Computed values

According to r²SCAN+SOC, neutral antisite Au on the Zr sublattice (Au_Zr) in Zn3AuNiPtZr3 (space group P3) (vs. pure elements, 27 atoms/cell) (remark: doubtful: it includes the strain energy of another functional's geometry) has a defect formation enthalpy ΔHf of 1.79 eV.
At the DFT-HSE06 level, a neutral Rh vacancy (V_Rh) in Rh3Ir3Ti2 (space group P-6m2) (vs. pure elements, 24 atoms/cell) (remark: doubtful: it includes the strain energy of another functional's geometry) shows a defect formation enthalpy ΔHf of 2.82 eV.